Computed values

[r²SCAN] BiSnBa2O6 (Fm-3m), Sn_{Bi}^{0}, 40-atom host supercell: electronic DOS in a window of about ±0.4 eV centered on the Fermi energy = 0.089 states/eV per atom
[LDA] Ti3O4 (I4/mmm): electronic DOS in a window of about ±0.4 eV centered on the Fermi energy = 0.381 states/eV per atom
[r²SCAN] InPd6Zr (P4/mmm), Hf_{Zr}, 1 out of 4 (remark: doubtful: the average over energy may be far from the value at the Fermi level itself, and can even change the other way): electronic DOS in a window of about ±0.4 eV centered on the Fermi energy = 0.395 states/eV per atom
[OFR2] Rh5V3 (Amm2), Va_{Rh}^{0} (site 3 of 3), 32-atom host supercell: electronic DOS in a window of about ±0.4 eV centered on the Fermi energy = 1.057 states/eV per atom
[r²SCAN+rVV10] In8CuCoPd2 (I4/mmm): electronic DOS in a window of about ±0.4 eV centered on the Fermi energy = 0.428 states/eV per atom
[GGA-PBEsol] Cu3Au13 (Amm2), Cu_{Au}^{0} (site 1 of 7), 32-atom host supercell: electronic DOS in a window of about ±0.4 eV centered on the Fermi energy = 0.279 states/eV per atom
[r²SCAN] Pd13Tl9 (P-3m1), neutral Pd vacancy (site 3 of 4), 44-atom cell: electronic DOS in a window of about ±0.4 eV centered on the Fermi energy = 0.363 states/eV per atom
[GGA-PBEsol] Cu4CsS3 (P4/mmm), v_{Cu}^{0}, 32-atom host supercell: electronic DOS in a window of about ±0.4 eV centered on the Fermi energy = 0.544 states/eV per atom